First-principles data

ZrSnO4 [Cmmm]
functional: HSE06
phonon thermal conductivity in the direction of highest conductivity at room temperature from HSE06 Boltzmann transport calculations: 40.30 W m⁻¹ K⁻¹

RuSrO₄ [No. 88]
functional: harmonic phonons (r2SCAN+U, with PBEsol+U's Born charges)
lowest optical phonon frequency at Γ from r2SCAN+U (negative if imaginary): 73 cm^-1
highest Γ-point phonon frequency without LO-TO splitting (r2SCAN+U): 847 cm^-1
lowest phonon frequency at cell-doubling wave vectors (r2SCAN+U, negative if imaginary): 48 cm^-1
largest imaginary phonon frequency (r2SCAN+U, reported as negative, 0 if none): 0 cm^-1
highest lattice vibrational frequency from r2SCAN with a Hubbard U correction: 847 cm^-1
centroid of the r2SCAN+U phonon DOS: 323 cm^-1

CaRh2O4 [Pnma]
functional: r2SCAN+rVV10
vertical energy gap from the conduction band edge to the next band up: 0.66 eV
smallest energy separation to the next band among states near the valence band maximum: 0.00 eV
effective hole mass mh* along the direction of smallest mass: 4.07 m_e
largest principal effective mass of holes: 18.67 m_e
magnitude of the exchange splitting of the valence band edge: 0.00 eV
energy separation to the next band at the valence band maximum: 0.04 eV

ZnCd₂Se₃ [No. 9]
functional: r2SCAN+rVV10
shear modulus G: 18 GPa
Young's modulus (Y): 50 GPa